fluorinated α-Al2O3(0001), with 15.3 F per nm², reaction Al* + 3 F* + en(g) → Al vacancy + AlF3(en)(g) (en = ethylenediamine) at a top Al atom (originally bonded to 3 O and 3 F), 1.37 nm² cell; rev-vdW-DF2//r²SCAN+rVV10 (remark: not checked against measurements); ΔE_overall per atom removed: 2.06 eV